- WPtCuZn in F4̄3m, no. 216: DFT (LDA) (remark: doubtful: it includes the strain energy of another functional's geometry) formation enthalpy 0.1 eV/atom
- Ag₂IrCuAl₂ in F222, no. 22: r²SCAN+SOC (remark: doubtful: this method may have relaxed the cell to another structure than the given one) formation enthalpy -0.2 eV/atom